First-principles data

PBE predicts that LuGaAl2O6 (R3, no. 146) has a volume per atom of 10.3 Å^3/atom.
SevenNet-0 (machine-learned potential) predicts that LiPbAs (P42/mmc) (remark: doubtful: it relaxed to a cell whose proportions differ from the given one's by over 8%) has a volume per atom of 29.0 Å^3/atom.